First-principles data

| Formula | Space group | Case | Theory | Remark | Result |
|---|---|---|---|---|---|
| C | Fd-3m, no. 227 | cleavage fracture along a (111) sheet of H_i defects, 1 H per 2 primitive in-plane unit cells (planar density 9.12 × 10¹⁴ cm⁻²), electrically neutral cell, fracture plane between layers initially 1.54 Å apart | r²SCAN | not checked against measurements; may depend on the slab's thickness; the guests' form in the crystal is probably only metastable; less certain, as the guest may lift the face's reconstruction | change in relaxed cleavage energy per hydrogen atom (energy of segregation from the crystal to the cleaved surface, negative means embrittlement) -5.05 eV; relative change in relaxed W_sep vs. the pure crystal -95.6 %; Griffith work of fracture after relaxation (both fracture surfaces together) 0.337 J m⁻² |
| Cu | Fm-3m, no. 225 | cleavage fracture along a (111) sheet of H_i defects, 1 H per 9 primitive in-plane unit cells (planar density 2.01 × 10¹⁴ cm⁻²), electrically neutral cell, fracture plane between layers initially 2.06 Å apart | r²SCAN+rVV10 on r²SCAN geometries | - | change in relaxed cleavage energy per hydrogen atom (energy of segregation from the crystal to the cleaved surface, negative means embrittlement) -0.76 eV; relative change in relaxed W_sep vs. the pure crystal -6.6 % |
| Ir | Fm-3m | cleavage through a sheet of interstitial H in the (100) plane, 27.08 H per nm² or 2 per primitive cell of the plane, neutral cell, cut between atomic planes 1.92 Å apart | r²SCAN | the guests by themselves already part the crystal | change in relaxed cleavage energy per hydrogen atom (energy of segregation from the crystal to the cleaved surface, negative means embrittlement) -1.45 eV; relative change in relaxed W_sep vs. the pure crystal -98.2 % |